{"formula": "tantalum niobium oxide TaNbO₅", "sg": "C2/m, monoclinic", "case": "P = 4 GPa", "xc": "r²SCAN", "lattice constant a [Å]": 7.633, "b-axis lattice constant [Å]": 7.684, "cell length c [Å]": 6.790, "ρ_calc [g/cm3]": 6.170, "mean distance to the closest neighbouring atom [Å]": 1.916, "min. O–1NN distance [Å]": 1.877}